Computed values

| crystal | space group | case | theory | remark | result |
|---|---|---|---|---|---|
| TiSi | Cmmm | (100) surface, 7.2 Å film | PBE | - | density of states within about 0.2 eV of the Fermi level 0.681 states/eV per atom |
| GeBr2 | - | sheet | PBEsol | - | calculated band gap 2.2 eV |
| lithium antimonide | Fm-3m | (110) surface, 11.5 Å thick layer | PBEsol | - | mean distance to the nearest neighbour 2.717 Å; distance between the film's outermost nuclei 9.341 Å; shortest distance between two atoms 2.642 Å |
| BaMg14Ga | Amm2 | Cd substituting for Mg (site 1 of 7), substituted fraction x = 1/28 | SevenNet-l3i5 (machine-learned potential) | - | substitution energy -0.2 eV |
| silicon dioxide | C2 | neutral Si self-interstitial, O-rich limit, 24-atom supercell | PBE | doubtful | formation energy 11.5 eV |
| BiI3 | P-31m | sheet, 1 layer | PET-MAD-S 1.6+D3(BJ) (machine-learned potential) | - | cleavage energy 0.2 J/m2 |
| CdHg2Te3 | P3m1 | neutral Cd vacancy defect, 24-atom supercell, referenced to the pure elements | revPBE | doubtful: it includes the strain energy of another functional's geometry | formation energy 1.8 eV |
| fluorite-type Al2Cu | Fm-3m | (110) surface, 8.2 Å thick layer | PBE | - | work function 4.5 eV |
| ordered Sn0.1875Si0.125Ge0.6875 | Pm | - | SevenNet-l3i5 (machine-learned potential) | - | formation energy 0.0 eV/atom |
| Fe2Pt3PdNi2 | Cmmm | - | SevenNet-0 (machine-learned potential) | - | formation energy -0.1 eV/atom |
| ordered GaAs0.6Sb0.4 | C2 | (100) surface, 14.1 Å thick layer | PBE | - | electron affinity 3.7 eV |
| CsRbSe | P4/nmm | (100) surface, 11.5 Å thick layer | PW91 | - | electron affinity 0.8 eV |
| vanadium dioxide | - | (100) film, thickness ≈ 11 Å | PBEsol | - | lattice constant a 2.802 Å; lattice constant b 4.536 Å; mean distance to the nearest neighbour 1.840 Å; height between the outermost atoms 11.02 Å |
| chalcopyrite zinc silicon phosphide | I-42d | (110) surface, 17.2 Å thick layer | SevenNet-0 (machine-learned potential) | - | surface energy 0.6 J/m2 |
| ordered Sc0.5In0.5N | P3m1 | neutral N vacancy defect (site 4 of 6), 36-atom supercell, referenced to the pure elements | PET-OMat-S (machine-learned potential) | - | formation energy 3.7 eV |
| Ge2Si | C2/m | (100) surface, film thickness: 18.0 Å, termination: H | HSE06@PBE | - | calculated smallest direct gap 1.450 eV |
| ordered Na0.25Li0.75F | Pm-3m | - | r²SCAN+D4 | - | volume 9 Å³/atom |
| LiMoC2 | R-3m | (11-20) surface, 9.2 Å thick layer | r2SCAN | - | density of states within about 0.2 eV of the Fermi level 0.380 states/eV per atom |
| ordered Mg0.5Zn0.5Se | - | (11-20) film, thickness ≈ 8 Å | PBE+U | - | ionization potential 6.1 eV |
| CoSBr | Pmmn | sheet, 1-layer | PBE | doubtful: it includes the strain energy of another functional's geometry | formation energy -0.5 eV/atom |
| ordered Ba0.8Sr0.2 | I4/m | - | PET-MAD-S 1.6 (machine-learned potential) | - | shear modulus (Hill average) 5.04 GPa; Young's modulus (Hill average) 12.47 GPa; elastic constant C11 14.29 GPa; elastic constant C12 1.25 GPa; elastic constant C13 6.85 GPa; elastic constant C33 15.11 GPa |
| AuSe | C2/m | (010) surface, 5.6 Å film | PBE | - | density of states within about 0.2 eV of the Fermi level 0.402 states/eV per atom |
| ordered NbS0.5Se1.5 | P3m1 | P substituting for S, substituted fraction x = 1/4 | GFN1-xTB (tight binding) | doubtful: it relaxed to a cell whose proportions differ from the given one's by over 8% | density of states within about 0.4 eV of the Fermi level 0.956 states/eV per atom |
| ordered Hf0.5Ti0.5SnO4 | P3m1 | - | PBEsol | doubtful: the cell and its end members may not have kept one structure | energy of mixing from HfTi3O8 and HfSn3O8 in the P3m1 structure -22.77 meV/atom |